First-principles data

Q: What does TASK on r2SCAN geometries give for InAlP2, P-4m2 phase, with 6.25% of P replaced by O (1.4 × 10^21 cm^-3) (ordered alloy, periodic array of neutral dopants, at the undoped r2SCAN lattice, no spin-orbit coupling) (remark: not checked against measurements)?
A: The energy of the conduction valley at 0.21 of the way from Γ to Z relative to the band edge in the undoped host is 0.113 eV, the change in the conduction valley energy at 0.21 of the Γ→Z path relative to the band edge due to doping is -0.023 eV and the energy of the conduction valley at R relative to the band edge in the undoped host is 0.117 eV.